Formula & Symmetry & Case & Functional & Remark & Result \\
\hline
(0001) surface of α-Al2O3, hydroxylated with 15.3 bridging OH per nm² & - & reaction O-H* + Pt(MeCp)Me3 → O-Pt(MeCp)Me2* + CH4 (first ligand exchange), 1.37 nm² cell & RPBE//r2SCAN+rVV10 & not checked against measurements & adsorption energy before reaction (negative if bound) 0.28 eV; reaction energy (from the separated reactants to the separated products) 1.15 eV; reaction energy (from the separated reactants to the separated products, at the best site found) 0.66 eV; reaction energy (from the separated reactants to the adsorbed products, before desorption) 1.25 eV; desorption energy of the gaseous product -0.11 eV \\
5-atom Sb cluster on TiN(111) terminated by a complete F layer at the positions of the next N layer & - & unreacted with the surface & r2SCAN+rVV10 & this method missed its lab check; an idealized termination & energy of the heaped or upright form less the flat-lying form -0.82 eV \\
a-In-Zn-O (cation ratio In:Zn = 2:1) & - & O atom (bonded to 3 In at 2.07 to 2.21 Å), defect-free, quenched sample 6 & HSE06 on r2SCAN geometries & such values missed their lab check; a learned potential made the glass & quadrupole coupling C_Q of ¹⁷O 5.34 MHz \\
an N dangling bond (backed by three Ga) with Se in place of the N near the interface of SiO2 on the polar faces of GaN & - & 1.0 Å into the GaN from interface 2, the N face, (000-1), of GaN against SiO2 & TASK & one site in one model; shallow levels aren't counted & stable charge across the gap of GaN 0.00 e \\
short-circuited ZrB2(0001)/HfO2(001)/ZrB2(0001) capacitor with a polar Pca2_1 film and B-terminated electrodes & - & 8 cation planes thick, AlB2-type ZrB2 strained to fit the film, abrupt single-domain model, polarization counted from cubic fluorite & PBEsol on r2SCAN+rVV10 geometries & the same calculation in r2SCAN+rVV10 missed its lab check; includes any change in the interface's bonding & change in the electron barrier on polarization switching (pointing away from the electrode minus toward it) -1.09 eV \\
SiO2(101) (α-cristobalite, 4.9 single silanols/nm²) & - & reaction O-Ti(OMe)3* + H2O → O-Ti(OH)(OMe)2* + MeOH (co-reactant's ligand exchange; following O-H* + Ti(OMe)4 → O-Ti(OMe)3* + MeOH; the grafted Ti is bonded to one O and one OH of the surface), 1.63 nm² cell & HSE06-D3(BJ)//r2SCAN+rVV10 with a CCSD(T) cluster correction & r2SCAN+rVV10 missed its lab check on barriers & activation barrier (from the adsorbed state) 0.46 eV; transition-state energy (relative to the separated reactants) -0.28 eV; reverse barrier (from the adsorbed products) 0.32 eV; overall barrier (largest rise from any state to a later one, desorption included) 0.92 eV \\
amorphous In-Zn oxide (In:Zn = 1:2) & - & O atom (bonded to 2 In and 2 Zn; 2.71 Å from the defect) at an O vacancy holding two H (charge 0; as two H on metals; the missing O was bonded to 1 In and 3 Zn; nearest metals Zn at 1.9 Å, Zn at 2.0 Å, In at 2.1 Å, Zn at 2.7 Å and Zn at 2.9 Å) & r²SCAN & not checked against measurements; a learned potential made the glass; with the core hole its sign may differ & initial-state O 1s binding-energy shift (relative to its element's mean in the defect-free film) 0.60 eV; initial-state O 1s binding-energy shift (relative to the same atom without the defect) -0.24 eV \\
clean gold (111) surface & - & ordered monolayer of the alkyne C8H6 (R-C≡CH → RCC* + ½ H2, R = phenyl), 3.92 molecules per nm², 2 per cell & rev-vdW-DF2 & this kind of calculation missed its lab check; such changes were mostly too negative; without the herringbone reconstruction & change in work function on coating -1.80 eV \\
gas-phase dipolar dissociation e⁻ + TiF4(C2H4) → TiF4⁻ + C2H4⁺ + e⁻ & - & - & CCSD(T)//ωB97X-D3(BJ) & not checked against measurements; some of this molecule's thresholds have a large triples correction & thermochemical threshold energy at 0 K 8.98 eV \\
a-Ga-Zn-O (cation ratio Ga:Zn = 1:1) & - & O atom (bonded to 1 Ga and 2 Zn; 2.90 Å from the defect) at an O vacancy holding one H (charge -1; as H on metal; the missing O was bonded to 2 Ga and 1 Zn; nearest metals Zn at 1.7 Å, Ga at 1.7 Å, Ga at 2.1 Å, Zn at 3.4 Å and Ga at 3.5 Å) & HSE06 on r2SCAN geometries & such values missed their lab check; a learned potential made the glass; metals trap two of the electrons & quadrupole coupling C_Q of ¹⁷O 5.08 MHz \\
Ti diffusion along the Σ13 (31-40)[0001] symmetric tilt grain boundary in hcp Ru & - & - & PBEsol & the same calculation in r2SCAN missed its lab check; may depend on the cell's width & activation energy in the easiest direction minus the bulk's -1.93 eV; activation energy in the easiest direction minus the bulk's, plus the segregation energy -2.81 eV \\
a-Ga-Zn-O (cation ratio Ga:Zn = 1:2) & - & O atom (bonded to 1 Ga and 2 Zn; 3.10 Å from the defect) at an O vacancy holding two H (charge +2; as one H on metal and a hydroxyl; the missing O was bonded to 1 Ga and 3 Zn; nearest metals Zn at 1.7 Å, Zn at 2.0 Å, Zn at 2.9 Å, Ga at 3.0 Å and Zn at 3.1 Å) & r²SCAN & such values missed their lab check; a learned potential made the glass; includes a lasting rearrangement of the glass & quadrupole coupling C_Q of ¹⁷O 3.84 MHz; field-gradient asymmetry η 0.85 \\
HfZrO4 & Pc & vacancy of O next to a vacancy of O, on the O site with 2 Hf + 2 Zr neighbours at a mean 2.19 Å and the O site with 2 Hf + 2 Zr neighbours at a mean 2.19 Å, net spin 1 μB at charge -1 and 0 μB at charge -2, in a metastable form at charge -2 & HSE06 & one charge is never the lowest (negative U); such values missed their lab check & relaxation energy (charge -1, from the geometry of charge -2) 0.68 eV; Huang Rhys factor (charge -1, from the geometry of charge -2) 20; effective phonon energy (charge -1, along the -1/-2 configuration coordinate) 24 meV; relaxation energy (charge -2, from the geometry of charge -1) 0.63 eV; Huang Rhys factor (charge -2, from the geometry of charge -1) 17; effective phonon energy (charge -2, along the -1/-2 configuration coordinate) 25 meV \\
amorphous multicomponent oxide with In, Ga and Zn cations in a mole ratio of 3:1:1 & - & Ga atom (bonded to 5 O; 3.36 Å from the defect) at an O vacancy holding one H (charge +1; as H on metal; the missing O was bonded to 3 In; nearest metals In at 2.0 Å, In at 2.1 Å, In at 2.3 Å, Zn at 2.8 Å and Ga at 3.3 Å) & LAK on r2SCAN geometries & such values missed their lab check; a learned potential made the glass; includes a lasting rearrangement of the glass & quadrupole coupling C_Q of ⁷¹Ga 10.7 MHz \\
m-HfO2 & - & Si_{Hf}-Cu_{i} complex, charge 0, spin 1/2, about C1 symmetry, nucleus: O with 1 Si at 1.64 Å and 2 Hf at 2.08 to 2.19 Å, 3.1 Å from the atom with the most spin & HSE06 & - & principal ¹⁷O hyperfine value (smallest in size) -32.0 MHz; principal ¹⁷O hyperfine value (middle in size) -33.1 MHz; principal ¹⁷O hyperfine value (largest in size) -49.1 MHz; core-polarization part of the isotropic ¹⁷O hyperfine coupling 3.33 MHz \\
amorphous InGaZnO4 (a-InGaZnO4) & - & Zn atom (with a share of the trapped electrons; neighbours O at 2.03, 2.04 and 2.07 Å; nearest metal In at 2.64 Å; 5.49 Å from the defect) at interstitial H (charge -1; as a hydroxyl; nearest metals Ga at 2.6 Å, Ga at 2.7 Å, In at 2.9 Å, Ga at 3.0 Å and Ga at 3.4 Å) & HSE06 on r2SCAN geometries & such values missed their lab check; a learned potential made the glass; metals trap two of the electrons, and in HSE06 such forms are almost never as stable as charge +1; includes a lasting rearrangement of the glass & quadrupole coupling C_Q of ⁶⁷Zn 20.5 MHz; field-gradient asymmetry η 0.48 \\
wurtzite GaN & #186 & Hg_{Ga} center, charge 0, spin 1/2, about Cs symmetry, nucleus: Hg with 4 N at 2.17 to 2.32 Å, part of the defect, 2.32 Å from the atom with the most spin & HSE06 & the isotropic part lacks core polarization & principal ¹⁹⁹Hg hyperfine value (smallest in size) -1085 MHz; principal ¹⁹⁹Hg hyperfine value (middle in size) -1409 MHz; principal ¹⁹⁹Hg hyperfine value (largest in size) -1410 MHz \\
Mo2C & #60 & Ag_{i} diffusion, axes a < c < b & r²SCAN & - & Bader charge of Ag (at the transition state) -0.24 e; magnetic moment of Ag (at the transition state) 0 μB; relaxation volume (at the transition state) 18.8 Å³; shortest Ag-Mo distance (at the transition state) 2.36 Å; shortest Ag-C distance (at the transition state) 2.68 Å \\
gaseous CHF2CF2CH2F & - & name: 1,1,2,2,3-pentafluoropropane & binary-encounter-Bethe (BEB) theory on G0W0 levels//ωB97X-D3(BJ) & this method missed its lab check & peak total electron-impact ionization cross section 11.5 Å² \\
a-Ga-Zn-O (cation ratio Ga:Zn = 2:1) & - & O atom (bonded to 2 Ga and 1 Zn; 2.81 Å from the defect) at an O vacancy (charge +2; the missing O was bonded to 3 Ga and 1 Zn; nearest metals Ga at 2.4 Å, Ga at 2.4 Å, Ga at 2.5 Å, Zn at 2.7 Å and Zn at 3.0 Å) & HSE06 on r2SCAN geometries & such values missed their lab check; a learned potential made the glass; includes a lasting rearrangement of the glass & quadrupole coupling C_Q of ¹⁷O -5.55 MHz \\
zinc-blende InAs & F-43m & interstitial Zn, charge +2, no free-carrier scattering & HSE06 (partly with r2SCAN force constants) + T-matrix and Boltzmann transport & the same calculation in r2SCAN missed its lab check on dopants that give free carriers; the defect's scattering is probably a little low & lattice thermal conductivity at 300 K (1e17 defects/cm³) 27.2 W/(m K); lattice thermal conductivity at 300 K (1e18 defects/cm³) 26.9 W/(m K); lattice thermal conductivity at 300 K (1e19 defects/cm³) 24.5 W/(m K); lattice thermal conductivity at 300 K (1e20 defects/cm³) 16.4 W/(m K); lattice thermal conductivity at 300 K (1e21 defects/cm³) 7.87 W/(m K) \\
clean 2×1 reconstruction of Si(001), using a four-dimer slab cell & - & neutral S atom on Si's site, 1.18 nm² cell & RPBE//r2SCAN+rVV10 & r2SCAN+rVV10 missed its lab check & segregation energy from the ninth atomic layer to the top atomic layer (negative if favourable) -2.94 eV; segregation energy from the ninth atomic layer to the second atomic layer (negative if favourable) -1.04 eV; segregation energy from the ninth atomic layer to the third atomic layer (between the dimer rows) (negative if favourable) -0.28 eV; segregation energy from the ninth atomic layer to the third atomic layer (under a dimer row) (negative if favourable) -0.99 eV \\
single interstitial Mo atom in a-Zr2Al2O7 & - & charge +4, Fermi level at mid-gap, mean over cells' lowest sites & r2SCAN+rVV10 on r2SCAN geometries & not checked against measurements; a learned potential made the glass & solution energy (against bulk Mo) 0.72 eV \\
reaction Co(EtCp)2* → Co(EtCp)* + (EtCp)* on Si-terminated CoSi2(111) precovered with 4.7 I per nm² & - & 1.49 nm² cell & r2SCAN+rVV10//rev-vdW-DF2 & the same calculation in rev-vdW-DF2 missed its lab check on clean surfaces' barriers; DFT didn't follow the whole path; the clean surface's value is doubtful & energy of the transition state less that on the clean surface, both relative to the gas 0.60 eV \\
cluster of 4 Zn atoms on Cu(111) & - & lowest form found, unreacted with the surface & PBEsol & the same calculation in r2SCAN+rVV10 missed its lab check; a larger cell may hold a lower, longer shape & binding energy per atom against isolated adatoms (positive if bound) 0.07 eV; energy to detach one atom as an isolated adatom 0.02 eV; energy per atom relative to the bulk metal 0.10 eV; binding energy per atom against free atoms (positive if bound) 1.49 eV; energy to split into adsorbed clusters of 2 and 2 atoms 0.29 eV \\
Mg at the coincidence interface of Rh(111) with bcc Ta(110) & - & substituting on the most compressed Rh site, one solute atom per 0.75 nm², matched at 6:5 surface cells, rotated by 19.5°, Ta strained by -0.4% and -2.4% & r²SCAN & not checked against measurements; an idealized interface, with no sites tried inside the Ta & segregation energy from a substitutional site in bulk Rh (negative if bound) 0.03 eV \\
RhSi & Pnma & randomly placed Si vacancies, 12.0 per 100 lattice sites, or 24% of the Si sites & r2SCAN on PBEsol geometries & the lattice partly rebuilt itself on relaxing; a cell changed shape, which a film might not allow; not fully relaxed & density of states at the Fermi level 0.40 states/(eV atom) \\
(2×1)-reconstructed Si0.5Ge0.5(100) surface with each dimer atom terminated by one fluorine atom & - & etch step F2(g) → F (on a further Si and a further Ge) + F (on a further Si), with the surface's Si-Ge parted (the first reaction of F2 near the Si-Ge dimer bond of (*GeF)(*Si)2SiF), near the site: one Ge that starts bonded to F at 1.75, Si at 2.40, Si at 2.47 and Ge at 2.44 Å, 1.22 nm² cell & r2SCAN+rVV10 & one random arrangement of the alloy & zero-point correction to the activation barrier (from the adsorbed state) -0.03 eV; zero-point correction to the transition-state energy (relative to the separated reactants) 0.01 eV; zero-point correction to the adsorption energy before reaction 0.03 eV; zero-point correction to the reaction energy (from the separated reactants to the product) 0.05 eV \\
Ti–O bond cleavage in Ti(OH)F2-OTi(OH)3 (a cluster model of TiO2) by HCl in aqueous solution & - & 3 further explicit waters, etchant at 1 mol/L, its parts already together, a path on which the metal first binds the new group & LC-ωPBE-D3(BJ)/SMD//B3LYP-D4 & this method missed its lab check; the vibrations don't confirm a saddle; includes the metal's uptake of water; the metal may hold too few waters; forms with a further bridge, which can be much lower, were left out & Gibbs energy of the first transition state relative to the separated reactants (Ti-Cl forms, 25 °C) 2.7 kJ/mol \\
vacant O site near the boundary between non-crystalline HfO2 and non-crystalline Al2O3 & - & 1.9 Å into the amorphous Al2O3 from interface 1, at a site bonded to 3 Al & r²SCAN & one site in one model; not converged with the cell's size; a lower structure may be missing; the same calculation in HSE06 missed its lab check & effective correlation energy U (charge +1) -0.65 eV \\
amorphous multicomponent oxide with In, Ga and Zn cations in a mole ratio of 4:1:1 & - & O atom (bonded to 4 In at 2.09 to 2.41 Å), defect-free, quenched sample 6 & HSE06 on r2SCAN geometries & such values missed their lab check; a learned potential made the glass & quadrupole coupling C_Q of ¹⁷O -2.66 MHz \\
OH/NH-terminated β-Si3N4(0001) (6.0 OH nm⁻², 6.0 NH nm⁻²) & - & band of the bend of NH bonded to two Si (mixed with the antisymmetric Si-N stretch of NH bonded to two Si; 2 modes per cell) at the reacting site after the step O-H* + HfCl4 → O-HfCl3* + HCl, 1.5 nm² cell & PBEsol & such values missed their lab check in r2SCAN+rVV10; the product may have lower forms & harmonic wavenumber (intensity-weighted mean) 1149 cm-1 \\